Computed values

Crystal; Symmetry; System; Functional; E_vac − E_CBM [eV]
MgHg3S3Se; R3m; (11-20) surface, 6.3 Å film; DFT (PBEsol); 4.4